DFT results

Crystal & Space group & System & Theory & Energy relative to the Cm order with 50% unlike pairs [meV/atom] \\
\hline
W4S3Se5 & Cm & Cm order with 55% unlike pairs & PBE+D3(BJ) & -0.518 \\